First-principles data

CoNi₄B₅ (cobalt nickel boride) (Cmcm, #63); r2SCAN; ΔEf -0.25 eV atom⁻¹